Calculated properties

At the PET-OMat-S (machine-learned potential) level, Ge₉Si (space group R3m) (strained +2.25% in shear between [11̄00] and [0001]) shows an E(ε) − E(0) of 1.566 meV/atom and a tangential stress of 0.891 GPa.

At the PET-OMat-S+D3(BJ) (machine-learned potential) level, SnS2 (space group Fd-3m) (+0.8% uniaxial strain along [111]) shows an E(ε) − E(0) of 0.370 meV/atom and an applied uniaxial stress (σ > 0 for tension) of 0.677 GPa.